First-principles data

According to HSE, RbCuO (space group No. 139) has a calculated electronic band gap of 2.8 eV.

According to HSE, PdCrTiO6 (space group P42nm) has a calculated electronic band gap of 1.9 eV.